## clean Cu(111), reaction Ru(tmm)(CO)3 → Ru(tmm)(CO)2* + CO* (Ru(tmm)(CO)3 = tricarbonyl(trimethylenemethane)ruthenium) at a full inhibitor layer of isopropanol (bound by iPrOH → C3H7O* + ½ H2; 3.4 per nm²), 1.48 nm² surface unit cell, gas-phase pressure of 10 Pa
transition-state theory on rev-vdW-DF2//r²SCAN+rVV10 results
remark: not checked against measurements; from a constrained structure, not a true saddle; the inhibitors move aside, over an unknown barrier; the product can fall back, so it assumes a further step that takes 1 s; the top may be a constrained point on the way into the layer; with estimated vibrations
log10 of the net rate per site in s⁻¹, ignoring competing reactions (150 °C): -23.9
log10 of the net rate per site in s⁻¹, ignoring competing reactions (250 °C): -21.8
log10 of the net rate per site in s⁻¹, ignoring competing reactions (350 °C): -20.4

## amorphous HfO₂ with 6.7 OH/nm², HfCl4 adsorbed on a full inhibitor layer of p-toluidine (bound by toluidine + OH* → C7H8N* + H2O; 4.2 per nm²), 1.19 nm² surface unit cell, gas-phase pressure of 10 Pa
transition-state theory on HSE06-D3(BJ)//r²SCAN+rVV10 results
remark: not checked against measurements; one patch of a glass that a learned potential made; with estimated vibrations
log10 of the equilibrium fractional coverage by the intact molecule, ignoring reactions (250 °C): -8.7

## amorphous SiO₂ with 4.1 OH/nm², reaction O-H* + CCTBA → O-Co2(CO)6(C6H10·H)* (CCTBA = dicobalt hexacarbonyl tert-butylacetylene) at a full inhibitor layer of (dimethylamino)trimethylsilane (bound by SiMe3(NMe2) + H* → SiC3H9* + C2H7N; 2.8 per nm²), 1.45 nm² surface unit cell, gas-phase pressure of 10 Pa
transition-state theory on optB88-vdW//r²SCAN+rVV10 results
remark: not checked against measurements; a structure isn't fully relaxed; from a constrained structure, not a true saddle; one patch of a glass that a learned potential made; other bonds change too; the slab has a lower form; with estimated vibrations
log10 of the rate constant of the reaction from the adsorbed state in s⁻¹ (250 °C): -28.7

## clean W(110), reaction SiH(NMe2)3 → Si(NMe2)3* + H* (SiH(NMe2)3 = tris(dimethylamino)silane) at a full inhibitor layer of aniline (bound by aniline → C6H6N* + ½ H2; 2.7 per nm²), 1.48 nm² of surface per supercell
rev-vdW-DF2//r²SCAN+rVV10 results
remark: not checked against measurements
transition-state energy (relative to the separated reactants): 0.96 eV
activation barrier (from the adsorbed state): 1.69 eV
reaction energy (from the separated reactants to the adsorbed products): -0.79 eV

## clean Ru(0001), reaction HfCp(NMe2)3 → C11H22HfN3* + H* (by C-H scission; HfCp(NMe2)3 = (cyclopentadienyl)tris(dimethylamido)hafnium) at a full inhibitor layer of (dimethylamino)dimethyl(octyl)silane (bound by SiMe2(nOct)(NMe2) → SiC12H28N* + ½ H2; 1.9 per nm²), 1.57 nm² surface unit cell, gas-phase pressure of 10 Pa
transition-state theory on r²SCAN+rVV10 results
remark: not checked against measurements; may include the layer's own decomposition; with estimated vibrations
log10 of the prefactor of the reaction from the adsorbed state in s⁻¹ (250 °C): 8.4

## pristine TiN(100), Mo(CO)6 adsorbed on a full inhibitor layer of 1-octanethiol (bound by OctSH → C8H17S* + ½ H2; 5.6 per nm²), 1.78 nm² surface unit cell, gas-phase pressure of 10 Pa
transition-state theory on rev-vdW-DF2//r²SCAN+rVV10 results
remark: not checked against measurements; with estimated vibrations
log10 of the equilibrium fractional coverage by the intact molecule, ignoring reactions (250 °C): -10.9